DFT results

Q: What does r²SCAN + spin-orbit coupling give for monoclinic Rb2CrO3 (C2/c)?
A: The orbital contribution to the Cr magnetic moment with spins oriented along [0.64 0 1] is -0.028 μ_B.

Task: estimate the r²SCAN result for single-layer MoTe2 with an Al0.7Y0.3O1.5 overlayer (remark: a learned potential made the glass; this method failed its lab check).
Answer: dielectric film density 3.710 g/cm3 and gate dielectric optical permittivity ε_opt 3.046

Q: What does HSE06 give for Si on B's site in Tl3BSe3 (P21/m) (remark: further charges may be stable)?
A: The transition level ε(1+/1−) measured from the VBM is 0.74 eV and the transition level ε(1+/1−) measured down from the CBM is 0.49 eV.

Q: What does r²SCAN give for monoclinic PdPtIn (P2_1/m)?
A: The V_zz(Pt) is 3.76 ×10²¹ V/m² and the η of the EFG at Pt is 0.17.

Q: What does r²SCAN give for Cu3ScO6 (Cmmm)?
A: The antiferromagnetic-to-paramagnetic transition temperature is 153 K, the mean-field critical temperature is 188 K, the Curie–Weiss temperature is -213 K, the energy width of the spin-wave spectrum is 80 meV, the maximum magnon velocity v_max is 38 km/s and the lowest spin-wave speed c_min is 16 km/s.

Q: What does PBEsol give for tetragonal EuPb (P4/mmm)?
A: The current-weighted electron mean free path at 300 K is 7.5 nm and the absolute spin polarisation of the current is 0.0 %.

Task: estimate the r²SCAN result for rhombohedral Ag6SbAsS6 (R3).
Answer: rms vibrational amplitude of silver along a single axis at T = 298 K 0.242 Å, rms vibrational amplitude of antimony along a single axis at T = 298 K 0.143 Å, rms vibrational amplitude of arsenic along a single axis at T = 298 K 0.140 Å and rms vibrational amplitude of sulfur along a single axis at T = 298 K 0.154 Å

Task: estimate the r²SCAN result for orthorhombic Pt3In2Ge (Cmcm).
Answer: visible light transmittance of a 10 nm film 29 %

Q: What does HSE06 give for interstitial Au in amorphous LaAlO3 (remark: this method missed its lab check; a learned potential made the glass; often inside a band)?
A: The standard deviation over sites of the vertical charge transition level above the VBM, charge +1 to +2 is 0.07 eV.

Q: What does r²SCAN+rVV10 give for rhombohedral PuHIBr (R3m)?
A: The mean net atomic charge of Pu from Bader analysis is 1.77 e, the mean net atomic charge of H from Bader analysis is -0.58 e, the mean net atomic charge of I from Bader analysis is -0.55 e and the mean net atomic charge of Br from Bader analysis is -0.64 e.

Q: What does r²SCAN+rVV10 give for tetragonal Sr2Ga (I4/mmm)?
A: The Fermi-level density of states is 0.43 per eV per atom.

Q: What does r²SCAN give for paralstonite BaCa(CO3)2 (evaluated at temperature T = 300 K)?
A: The lattice thermal conductivity along the a axis is 1.6 W/(m K) and the LTC along the b-axis is 1.6 W/(m K).

Task: estimate the HSE06 + spin-orbit coupling result for electrons in BiSb3Te6 (R3m).
Answer: maximum PF/τ at 900 K 27 ×10¹⁰ W/(m K² s)

Task: estimate the r²SCAN+rVV10 result for the YOF(0001)/Bi(0001) interface.
Answer: interface spacing 2.95 Å

Task: estimate the r²SCAN result for monoclinic CdS2O7 (P2_1/c) (evaluated at temperature T = 300 K).
Answer: lattice thermal conductivity κ_L of an individual 100 nm crystallite along the a axis 1.1 W/(m K) and lattice contribution to the thermal conductivity along c within one grain of size 100 nm 0.86 W/(m K)

Task: estimate the r²SCAN + spin-orbit coupling result for monoclinic NiPd3Zn (C2/c).
Answer: Ni orbital moment for magnetization along [2 0 −3] 0.074 μ_B

Q: What does r²SCAN give for CeFeRhSi2 (I-4m2)?
A: The V_zz(Fe) is 0.69 ×10²¹ V/m², the η of the EFG at Fe is 0.38, the V_zz(Rh) is -0.43 ×10²¹ V/m², the η of the EFG at Rh is 0.56, the V_zz(Si) is 2.46 ×10²¹ V/m² and the η of the EFG at Si is 0.35.

Q: What does r²SCAN+rVV10 give for a bilayer with GaSe on top of BiTeBr?
A: The dipole-induced potential step at the interface is -0.037 eV.

Task: estimate the r²SCAN+U result for triclinic Ca2CoRuO6 (P-1).
Answer: V_zz(Ca) -2.80 ×10²¹ V/m², η of the EFG at Ca 0.63, Ca quadrupolar coupling constant C_Q (absolute value) 2.76 MHz, highest Ca NQR frequency 0.566 MHz, V_zz(Co) 14.6 ×10²¹ V/m² and η of the EFG at Co 0.04

Q: What does r²SCAN give for the Mössbauer hyperfine parameters of 197Au in rhombohedral Pt2AuB (R-3m)?
A: The nuclear quadrupole splitting of Au is -1.96 mm/s, the V_zz(Au) is -18.4 ×10²¹ V/m² and the η of the EFG at Au is 0.00.

Task: estimate the r²SCAN result for K3FeSe3 (P21/c).
Answer: antiferromagnetic-to-paramagnetic transition temperature 29 K

Q: What does r²SCAN give for the InAs(110)–YSn3 interface?
A: The interface energy per unit area is -0.05 J/m2.

Task: estimate the r²SCAN+rVV10 result for CsAuThSe3 (Cmcm).
Answer: V_zz(Au) -8.94 ×10²¹ V/m² and η of the EFG at Au 0.23

Task: estimate the r²SCAN + spin-orbit coupling result for tetragonal Zr2VAu (P4/mmm).
Answer: magnetic anisotropy constant K 0.043 MJ/m³ and magnetic anisotropy energy (MAE) 0.021 meV per magnetic atom